{"compound": "amorphous InGaZnO4 of low density (4.75 g/cm³)", "system": "Zn atom (neighbours O at 1.89, 1.95, 2.00 and 2.01 Å; nearest metal Zn at 2.97 Å; 3.65 Å from the defect) at an O vacancy (charge +2; the missing O was bonded to 1 In, 1 Ga and 1 Zn; nearest metals Zn at 1.7 Å, In at 2.3 Å, Ga at 2.3 Å, Ga at 3.3 Å and Zn at 3.5 Å)", "method": "r2SCAN meta-GGA", "remark": "such values missed their lab check; a learned potential made the glass", "C_Q (e²qQ/h) of ⁶⁷Zn [MHz]": -14.7, "EFG asymmetry parameter η": 0.65}